Calculated properties

TaSi$_{2}$ film grown by thermal ALD from sequential TaF$_{5}$ and Si$_{2}$H$_{6}$ exposures, in that order, on Si-terminated TaSi$_{2}$(10-12), doses: 10 Pa for 2 s then 100 Pa for 10 s, with 5 s purges by a mean-field microkinetic model on RPBE//rev-vdW-DF2 (worse than guessing on published processes) (remark: this model missed its lab check; some by-products' volatility is assumed; saturation is unsure, as dense layers rebuild the surface; no growth of TaSi2; that may be false, as this functional puts deposition too far uphill) -> net Si growth per cycle at 400 °C 0.00 atoms/nm², net Ta growth per cycle at 400 °C 0.00 atoms/nm²
amorphous Al$_{2}$O$_{3}$ with 7.2 OH groups/nm², surface Al atom (bonded to 4 O, and to F of the adsorbate; 1.5 Å below the adsorbate-free surface's top heavy atom) beside reacted ClF3 (split into ClFO (with O from the slab, with no bond to the surface) and 2 × F (on Al)), surface concentration Γ = 0.90 nm⁻² by PBEsol ΔSCF on r2SCAN+rVV10 geometries (remark: its lab check passed, but had no case like this; one small patch, and a learned potential made the glass; the surface is metastable, as it has a lower form; other products may be lower) -> E$_{B}$(Al 2p3/2) − E$_{B}$(substrate Al 2p3/2) 0.65 eV
amorphous SiO$_{2}$ with 4.1 OH/nm², reaction O-H* + Ru(EtCp)(dmpd) → O-Ru(EtCp)* + Hdmpd (Ru(EtCp)(dmpd) = (2,4-dimethylpentadienyl)(ethylcyclopentadienyl)ruthenium) at a full inhibitor layer of bis(dimethylamino)dimethylsilane (bound by SiMe2(NMe2)2 + H* → SiC4H12N* + C2H7N; 2.1 per nm²), lateral cell area: 1.45 nm² by r2SCAN+rVV10 (remark: one patch of a glass that a learned potential made; the slab has a lower form) -> TS bond length of the reacting H–C pair 1.33 Å, TS bond length of the reacting Ru–O pair 3.27 Å, TS bond length of the reacting O–H pair 1.54 Å, reacting ruthenium–carbon distance at the transition state, shortest of 5 2.15 Å, reacting Ru-C distance at the transition state, longest of 5 2.26 Å
amorphous HfO$_{2}$ with 6.7 OH/nm², diethyl disulfide adsorbed, A = 1.19 nm², P = 10 Pa by transition-state theory on rev-vdW-DF2//r2SCAN+rVV10 (remark: not checked against measurements; one patch of a glass that a learned potential made) -> common logarithm of the fraction of sites occupied by the intact molecule at equilibrium at 250 °C, disregarding reactions -3.6
non-crystalline InGaZnO$_{4}$, O atom (bonded to 1 In and 3 Zn; 2.50 Å from the defect) at an O vacancy holding two H (charge 0; as two H on metals; the missing O was bonded to 2 Ga and 1 Zn; nearest metals Ga at 1.9 Å, Zn at 2.1 Å, Ga at 2.5 Å, Ga at 3.1 Å and Zn at 3.4 Å) by HSE06 on r2SCAN geometries (remark: such values missed their lab check; a learned potential made the glass) -> ¹⁷O quadrupole coupling C_Q (eQV_zz/h) -2.63 MHz
gaseous MoO2Cl(OiPr), name: chloro(isopropoxo)dioxomolybdenum by B2GP-PLYP-D3(BJ)//ωB97X-D3(BJ) (remark: not checked against measurements) -> vertical electron affinity (VEA) 0.55 eV, EA_ad 1.61 eV, vertical detachment energy (VDE) of the anion 2.15 eV
interstitial H near the interface of SiO2 on 4H-SiC(1-100), 0.1 Å into the 4H-SiC from interface 1, bonded to 1 O at charge +1, bonded to 1 O at charge -1, Fermi level at the VBM of 4H-SiC, against H2 molecules by HISS (remark: one site in one model; not checked against measurements) -> defect formation energy E$_{f}$ for q = 0 0.97 eV
elemental silicon (Fd-3m), ordered alloy with Sn substituting for 1 of 32 Si atoms, Si$_{31}$Sn (I-43m), uncharged cell, pure shear stress on (111) along [11-2], other stresses zero by r2SCAN meta-GGA -> strain normal to the shear plane at 1.4% shear strain 0.0 %, strain normal to the shear plane at 3.5% shear strain 0.0 %, strain normal to the shear plane at 7% shear strain 0.1 %, strain normal to the shear plane at 10.5% shear strain 0.1 %, strain normal to the shear plane at 14% shear strain 0.2 %, strain normal to the shear plane at 17.5% shear strain 0.1 %
the gas-phase dissociative ionization e⁻ + RuBr(CO)4 → Ru(CO)4⁺ + Br + 2 e⁻ by r2SCAN-D4//ωB97X-D3(BJ) (remark: not checked against measurements) -> thermochemical onset at 0 K 10.18 eV
RuAl(110) with 1.0 fluorine atoms per square nanometre on the terrace, etch step *AlF + *F → AlF2(g) (the Al is an adatom, and takes F from the terrace), lateral cell area of 1.00 nm² by r2SCAN+rVV10 (remark: not checked against measurements; r2SCAN+rVV10's magnetism here may be an artefact; the open-shell product is less sure) -> overall reaction energy to the desorbed products 3.07 eV, product desorption energy 3.41 eV
aq. reaction producing PH3 + InFCl2(H2O) from HF + InCl2(PH2)(H2O), purely implicit solvation in pure water, undissociated molecules at 1 M by LC-ωPBE-D3(BJ)/SMD//B3LYP-D4 (remark: checked against only a few measurements; the continuum hydrates HF too weakly) -> Gibbs free energy of reaction at 25 °C -9.6 kJ/mol
gaseous GaH3(OMe2), name: (dimethyl ether)trihydridogallium by ωB97M-V//ωB97X-D3(BJ) -> cation energy change on optimisation from the neutral molecule's geometry -1.08 eV
H-loss channel forming SnHI⁻ in DEA to gaseous SnH$_{2}$I by PBE0-D3(BJ)//ωB97X-D3(BJ) (remark: not checked against measurements) -> thermochemical onset at 0 K -0.02 eV
In-Ga-Zn oxide (amorphous, 1:1:2 metal atomic ratio), Ga atom (bonded to 4 O; 3.59 Å from the defect) at an O vacancy holding one H (charge +1; as H on metal; the missing O was bonded to 2 In and 2 Zn; nearest metals Zn at 1.9 Å, In at 2.1 Å, In at 2.5 Å, Zn at 3.0 Å and Ga at 3.4 Å) by r2SCAN meta-GGA (remark: such values missed their lab check; a learned potential made the glass) -> C_Q(⁷¹Ga) -10.5 MHz, quadrupolar asymmetry parameter η$_{Q}$ 0.34
interface of hexagonal close-packed ruthenium (0001) with face-centered cubic rhodium (111), mean of 3 small samples, listed from the bottom up, strained by up to 0.3%, close-packed rows parallel, with about 25% of the atoms exchanged at random between the two interfacial planes by r2SCAN + Landauer transport (remark: this method missed its lab check on sharp joins of pure metals; the mixing is imposed, and needn't be stable; it has moments that may be an artifact) -> area-normalized resistance 0.305 fΩ m²
bare, unpassivated NiSi(010) (space group No. 62, Pnma setting, b shortest), surface Ni atom (bonded to 4 Si, and to C and Al of the adsorbate; 0.2 Å above the adsorbate-free surface's top heavy atom) beside reacted AlEt3 (split into C4H10Al (on Ni) and C2H5 (on Si)), surface concentration Γ = 0.89 nm⁻² by PBEsol ΔSCF on r2SCAN+rVV10 geometries (remark: its lab check passed, but had no case like this; the thin slab distorts; the surface is metastable, as it has a lower form; other products may be lower) -> E$_{B}$(Ni 2p3/2) − E$_{B}$(substrate Ni 2p3/2) -0.50 eV
gaseous Si(SiCl3), name: (trichlorosilyl)silicon by ωB97X-D3(BJ) -> Si–Si distance 2.280 Å
reaction of SiH$_{2}$Cl$_{2}$ with (CH$_{3}$)$_{3}$CNH$_{2}$ to form SiH$_{2}$ClNHC(CH$_{3}$)$_{3}$ and HCl in the gas phase by r2SCAN-D4//ωB97X-D3(BJ) -> Δ$_{r}$H(298 K) 25.4 kJ/mol
Mo(110), with half a layer of O in threefold hollows (2×1), C atom (bonded to 2 C and O) of intact adsorbed hexafluoroacetylacetone (enol), coverage 0.89 per nm² by r2SCAN ΔSCF on r2SCAN+rVV10 geometries (remark: its lab check passed, but had no case like this; at best metastable, as a reacted form is lower) -> C 1s binding energy (referenced to the Fermi level, calibrated to one measured line) 285.93 eV
bare (111) face of Cu, one impact of a neutral 50 eV Ar atom, at normal incidence, aiming point 0.1 Å from the highest Cu atom, line of incidence 0.10 Å from surface Cu and 1.36 Å from Cu at a depth of 2.1 Å, substrate at 0 K by RPBE on r2SCAN geometries (remark: not checked against measurements; a longer run might end differently; one trajectory, not a mean; too near zero to tell its sign) -> net energy change of the relaxed slab plus any departed species at rest, relative to the pristine slab and the free projectile -0.15 eV
dimethylaluminum chloride on clean NiAl(110), 1.08 intact molecules per nm² by rev-vdW-DF2 (remark: the same calculation in r2SCAN+rVV10 missed its lab check) -> binding energy relative to ½ (Me2AlCl)2 in the gas phase (negative = more stable than the free molecule) -0.51 eV
gaseous MoO2Cl, name: chlorodioxomolybdenum by ωB97M-V//ωB97X-D3(BJ) (remark: a ground state's spin is unsure) -> E(anion//anion) − E(anion//neutral) -0.31 eV
bare W(110), bis(ethylcyclopentadienyl)ruthenium adsorbed on a full inhibitor layer of butanal (bound by butanal → C4H7O* + ½ H2; 4.0 per nm²), less one molecule per cell,, 1.48 nm² cell, gas at 10 Pa by transition-state theory on rev-vdW-DF2//r2SCAN+rVV10 (remark: not checked against measurements; with estimated vibrations) -> common logarithm of the fraction of sites occupied by the intact molecule at equilibrium at 250 °C, disregarding reactions -7.3
bare Si(100), with buckled dimers (p(2×2)) versus amorphous SiO2 with 4.1 OH per nm², initial uptake of GeCl4 with no inhibitor, precursor at 10 Pa by transition-state theory on rev-vdW-DF2//r2SCAN+rVV10 (no better than guessing on published processes) (remark: this method missed its lab check on sticking probabilities; first steps on ideal surfaces, not a film's selectivity; one patch of a glass that a learned potential made; the reference surface relaxed to a lower form; the slab has a lower form; this approach missed its lab check on selectivity; uptake on SiO2 may be too high; uptake on bare Si may be too low) -> log10 uptake rate ratio (bare Si to SiO$_{2}$) at 400 °C 6.5, log10 uptake rate ratio (bare Si to SiO$_{2}$) at 500 °C 5.8, log10 uptake rate ratio (bare Si to SiO$_{2}$) at 600 °C 5.3
Sn on free-standing divacancy graphene, adatom at its adsorption site, supercell with 70 sheet atoms by r2SCAN+rVV10 -> φ on the metal-atom side 3.87 eV
N on O's site in a stack of orthorhombic Hf0.5Zr0.5O2 between W(001) electrodes with 6.0 more O per nm², 1.3 Å from the outermost electrode layer at interface 2, site with 1 Hf + 2 W nearest neighbours, areal density 7.5×10¹³ cm⁻² by LAK (remark: one site in one model) -> number of electrons the electrode gains from the defect, from Bader analysis -0.23, QTAIM atomic charge of N -1.56 e
gaseous SiClBr, name: bromochlorosilylene by ωB97M-V without VV10//ωB97X-D3(BJ) -> μ 1.05 D, static isotropic electronic polarizability α$_{iso}$ 9.86 Å³
In-Ga-Zn oxide (amorphous, 2:3:1 metal atomic ratio), O atom (bonded to 3 In at 2.05 to 2.16 Å), pristine structure from quench run 2 by HSE06 on r2SCAN geometries (remark: such values missed their lab check; a learned potential made the glass) -> ¹⁷O quadrupole coupling C_Q (eQV_zz/h) 6.14 MHz
clean (001) surface of C54-type TiSi$_{2}$, Hf(NO3)4 adsorbed, lateral cell area: 1.57 nm² by transition-state theory on optB88-vdW//r2SCAN+rVV10 (remark: not checked against measurements; a lower, reacted state exists; a structure isn't fully relaxed; includes a rearrangement of the surface; its electronic state is in doubt; the slab has a lower form) -> k$_{B}$ T² d ln k$_{des}$/dT for molecular desorption at 250 °C 3.93 eV, log10 of the rate coefficient for molecular desorption in s⁻¹ at 150 °C -27.2, log10 of the rate coefficient for molecular desorption in s⁻¹ at 250 °C -18.2, log10 of the rate coefficient for molecular desorption in s⁻¹ at 350 °C -12.2, log10 of the rate coefficient for molecular desorption in s⁻¹ at 450 °C -7.8
Ir(111), with a quarter layer of O in fcc hollows (2×2), Cl atom (in Cl3Si; bonded to Si, and to Ir of the surface) of reacted SiCl4 (split into Cl3Si (on Ir and O) and Cl (on Ir)), coverage 0.98 per nm² by RPBE ΔSCF on r2SCAN+rVV10 geometries (remark: its lab check passed, but had no case like this; other products may be lower) -> Cl 2p3/2 binding energy (referenced to the Fermi level, calibrated to one measured line) 199.39 eV
monolayer puckered SnS (free-standing) containing In_Sn by r2SCAN+rVV10 (remark: a lower bound, as the guest's own compounds aren't counted; not checked against measurements) -> neutral-state formation energy at Sn-rich chemical potentials, with solid indium as the In source 0.39 eV, neutral-state formation energy at S-rich chemical potentials, with solid indium as the In source -0.38 eV
Al:HfO$_{2}$ in the antipolar Pbca phase, 6.25 cation% Al, with compensating V_O on 1.56% of O sites, coherent with the (111) plane of the polar phase at +2% biaxial strain, in its own most stable orientation, one SQS supercell (Hf$_{30}$Al$_{2}$O$_{63}$) by r2SCAN+rVV10 (remark: not checked against measurements) -> minimum pseudocubic lattice parameter 5.032 Å, median of the three pseudocubic lattice parameters 5.053 Å, longest pseudocubic lattice constant 5.244 Å